DFT results

I$_{10}$In$_6$Pb [P$\bar{3}$1c, #163]; r2SCAN+rVV10; mass density: 5.66 g/cm^3; formation energy ΔE$_{cp}$ relative to the most competing phases: 86 meV/atom; cohesive energy of the solid: 2.47 eV atom⁻¹
Fe$_5$O$_8$ [C2/m, #12]; r2SCAN meta-GGA; mass density: 4.65 g/cm^3; cohesive energy of the solid: 5.11 eV atom⁻¹
CoCsS$_2$ [Immm, #71]; r2SCAN+rVV10; mass density: 3.86 g/cm^3; cohesive energy of the solid: 3.84 eV atom⁻¹
CrF$_4$Mg [Cc, #9]; r2SCAN+U; mass density: 3.59 g/cm^3